DFT results

r2SCAN gives Sr2CeO4 (space group Pbca) a total magnetic moment per atom of 0.00 μB/atom.
r2SCAN predicts that GaS (space group R3m) has a total magnetic moment per atom of 0.00 μB/atom.
r2SCAN predicts that Sc3Ir4In (space group Im-3m) has a total magnetic moment per atom of 0.00 μB/atom.
r2SCAN gives LaMg3 (space group Fm-3m) a total magnetic moment per atom of 0.00 μB/atom.
r2SCAN gives CsCl-type FeSi a total magnetic moment per atom of 0.00 μB/atom. When FeSi (phase not stated) is measured, the saturation moment per atom is 0.1 μB (5 K, disordered alloy, per Fe atom, magnetisation measurements).
r2SCAN gives Cs2GaP (space group P-62m) a total magnetic moment per atom of 0.00 μB/atom.
r²SCAN+U predicts that Hf3V4O16 (space group I-42d) has a total magnetic moment per atom of 0.00 μB/atom.
r2SCAN predicts that Mn2Si3 (space group P-4c2) has a total magnetic moment per atom of 0.40 μB/atom.
r²SCAN+rVV10 predicts that GaAl3Sb4 (space group P-43m) has a total magnetic moment per atom of 0.00 μB/atom.
r²SCAN+rVV10 gives Ru2HfGe (space group Fm-3m) a total magnetic moment per atom of 0.00 μB/atom.
r2SCAN predicts that Sc3V5N (space group P4/mmm) (remark: the magnetic order is undecided) has a total magnetic moment per atom of 0.00 μB/atom.
r²SCAN+D4 gives ScHf2C2 (space group P-3m1) a total magnetic moment per atom of 0.00 μB/atom.
r2SCAN predicts that Mn2Ni8Ga3Al2Si (space group R3m) (remark: the magnetic order is undecided) has a total magnetic moment per atom of 0.00 μB/atom.
r²SCAN+U predicts that Tl5V3O12 (space group Ia-3d) has a total magnetic moment per atom of 0.00 μB/atom.
r2SCAN predicts that MgAl2Ti3O10 (space group Cm) has a total magnetic moment per atom of 0.00 μB/atom.
r2SCAN predicts that CaHg3Ti4O12 (space group Im-3) has a total magnetic moment per atom of 0.00 μB/atom.
HSE06 gives CuAu-ordered GaAlN2 (space group P-4m2) a total magnetic moment per atom of 0.00 μB/atom.
r2SCAN predicts that LiPb2TeO6 (space group R-3) has a total magnetic moment per atom of 0.00 μB/atom.
vdW-DF-cx gives Pb5SnTe6 (space group P-3m1) a total magnetic moment per atom of 0.00 μB/atom.
r²SCAN+rVV10 gives MgSb2S4 (space group C2/m) a total magnetic moment per atom of 0.00 μB/atom.
r²SCAN+rVV10 gives Be2PH (space group P2_1/c) a total magnetic moment per atom of 0.00 μB/atom.
r2SCAN predicts that MnCoNi6 (space group Fm-3m) has a total magnetic moment per atom of 1.23 μB/atom.
r²SCAN+rVV10 predicts that Hg2TeF5 (space group Cm) has a total magnetic moment per atom of 0.00 μB/atom.
r2SCAN gives Na4Pt2O (space group I4/mmm) a total magnetic moment per atom of 0.00 μB/atom.
r2SCAN gives Ti4Pd5Sb5 (space group I-4) a total magnetic moment per atom of 0.00 μB/atom.
r2SCAN gives Li3AlP2 (space group Cmce) a total magnetic moment per atom of 0.00 μB/atom.
r2SCAN gives BaZnSi5 (space group Pnma) a total magnetic moment per atom of 0.00 μB/atom.
r2SCAN gives MnFe3Ge2 (space group P2_1/m) (remark: the magnetic order is undecided) a total magnetic moment per atom of 1.72 μB/atom.
r2SCAN gives Ni2Ge (space group Pnma) a total magnetic moment per atom of 0.00 μB/atom.
r²SCAN+rVV10 gives Mg6As3P (space group P-3m1) a total magnetic moment per atom of 0.00 μB/atom.
r2SCAN predicts that WO3 (space group P6_3) has a total magnetic moment per atom of 0.00 μB/atom.
vdW-DF3-opt2 predicts that K4Pd2TeSe2S (space group Pmm2) has a total magnetic moment per atom of 0.00 μB/atom.